{"compound": "rutile GeO2", "space_group": "P42/mnm", "method": "DFT (LDA)", "remark": "doubtful: it includes the strain energy of another functional's geometry", "ΔEf [eV/atom]": -2.04, "expt.": "formation enthalpy -580.2 kJ/mol (crII, 298.15 K)"}
{"compound": "1T-NbTe2", "space_group": "P-3m1, trigonal", "method": "PBE+D3(BJ)", "lowest zone-center optical phonon frequency (negative if imaginary) [1/cm]": 112.4}
{"compound": "C40 TaSi2", "system": "-3% uniaxial strain along [1-100]", "method": "DFT-r2SCAN", "average transverse strain [%]": 0.480}
{"compound": "CaCd2P2", "space_group": "P-3m1, trigonal", "system": "on the lattice of CaCd2As2", "method": "PET-OMAD-S (machine-learned potential)", "remark": "without LO-TO splitting", "highest optical phonon frequency at Γ [1/cm]": 227}
{"compound": "Ca3Ga8", "space_group": "Immm, orthorhombic", "method": "DFT-r2SCAN", "lattice parameter a [Å]": 4.266, "b-axis lattice constant [Å]": 4.295, "lattice parameter c [Å]": 25.49, "calculated density [g/cm³]": 4.821, "mean nearest-neighbor separation [Å]": 2.690, "shortest Ca–neighbor distance in the first coordination shell [Å]": 3.230}
{"compound": "Ti3SeS2", "space_group": "Cm, monoclinic", "system": "+0.8% uniaxial strain along [100]", "method": "DFT-PBEsol", "calculated Eg [eV]": 0.00}
{"compound": "SnGe6Pb", "space_group": "P3m1", "method": "DFT-r2SCAN", "DOS within ~0.2 eV of EF [states/eV per atom]": 0.242}
{"compound": "FeCoPd2B2", "space_group": "Fmm2, orthorhombic", "method": "PET-OMat-S (machine-learned potential)", "ΔEf [eV/atom]": -0.01}
{"compound": "LiCuIn2Se4", "space_group": "I-4", "system": "-1.2% biaxial strain in the (001) plane", "method": "PET-OMAD-S (machine-learned potential)", "average volume per atom [A^3/atom]": 24.6}
{"compound": "TiMoB3", "space_group": "Cmcm", "method": "DFT-PBEsol", "ΔEf [eV/atom]": -0.67}
{"compound": "VFeSb", "space_group": "F-43m, cubic", "method": "WC", "Hill-averaged Poisson ratio": 0.342, "polycrystalline longitudinal sound velocity [km s⁻¹]": 5.696, "transverse acoustic velocity vT in polycrystalline form [km s⁻¹]": 2.793, "Debye temperature (elastic) [K]": 373.0}
{"compound": "LaMn6Ge4P2", "space_group": "Cmcm", "method": "DFT-PBE", "net magnetization [μB/atom]": 0.93}